BaAu2P4 in I4/mmm, #139 / PBEsol / room-temperature resistivity 181.3 μΩ·cm
MgScAu2Si2 in P-6m2, #187 / PBEsol / elastic stiffness c33 146.8 GPa / elastic stiffness c44 56.12 GPa / Voigt-Reuss-Hill Poisson ratio ν_VRH 0.279 / vL (polycrystal) 4.799 km/s / transverse sound velocity vt of the polycrystalline aggregate 2.658 km/s / θD^el 341.7 K
MoNbAl6 in Cmmm, #65 / WC / theoretical Eg 0.00 eV
CaZr2Ir2 in I4/mmm, #139, +3% isotropic strain within the (001) plane / PBEsol / N(E) within ~0.2 eV of EF 0.782 states/eV per atom / strain energy 18.10 meV per atom / avg. in-plane stress (+ = tension) 4.307 GPa
CsRbLiInH6 in P3m1, #156, +0.8% isotropic strain within the (0001) plane / PBEsol / strain energy 0.302 meV per atom / avg. in-plane stress (+ = tension) 0.363 GPa
hexagonal BaBr2 in P-62m, #189, ε_[1-100] = +3%, uniaxial / G0W0+BSE / n at 589 nm including e–h interaction 1.961 [experimental value: unstrained BaBr2 (orthorhombic, Pnma): refractive index = 1.75 (at 589 nm)]
2H-NbSe2 in P63/mmc, #194, [1-100]–[0001] shear strain: +4.5% / HSE06+D3(BJ) / N(E) within ~0.2 eV of EF 0.728 states/eV per atom / strain energy 1.428 meV per atom / shear stress τ 0.374 GPa
Si2N2O in Cmc21 / M11 / theoretical Eg 11.42 eV
Ca6PtO8 in Fm-3m, #225 / PBEsol / bulk modulus B 112 GPa
BaGa2Se4 in Cccm / LC-ωPBE / theoretical Eg 7.52 eV
Sn3Se2I2 in C2/m, #12 / PBEsol / formation energy from the elements -0.54 eV per atom
Cd3SeTe2 in Immm, #71 / PBEsol / formation energy from the elements -0.32 eV per atom
Cd4MgSe4Te in Imm2, #44 / mBEEF / theoretical Eg 1.31 eV
SrCu2Sn in R-3m, #166 / r2SCAN / N(E) within ~0.2 eV of EF 0.272 states/eV per atom / average Fermi velocity 7.599 10⁵ m/s / directionally averaged bare plasma frequency 4.607 eV / Drude ħω_p (ab-plane component) 5.276 eV / Drude plasma energy ħω_p along the c axis 2.830 eV / mean ρ0 × λ over crystal directions 20.16 10⁻¹⁶ Ω m²
Ca2Ir2ZnSi in P4mm / PBEsol / formation energy from the elements -0.59 eV per atom
Mo4W5 in P-3m1, #164, [1-100]–[0001] shear strain: +3% / HISS+SOC / theoretical Eg 0.00 eV